crystal	symmetry	method	remark	result
SrNb2Se6	C2/m	HSEsol	-	theoretical direct band gap 1.175 eV
ZrPt2S3Se3	No. 8	rVV10	doubtful	orientationally averaged effective hole mass (harmonic average) 0.436 m_0